formula	system	theory	mean Born effective charge of Al (perpendicular to c) [e]	mean Born effective charge of Al (along c) [e]	mean Born effective charge of Be (perpendicular to c) [e]	mean Born effective charge of Be (along c) [e]	mean Born effective charge of Hf (perpendicular to c) [e]	mean Born effective charge of Hf (along c) [e]
wz-AlN:Be,Hf with 16.7% Be and 16.7% Hf as percentages of all cation sites	stress-free, one quasi-random Al32Be8Hf8N48 cell	r²SCAN+rVV10	2.61	2.77	1.85	1.88	3.57	4.26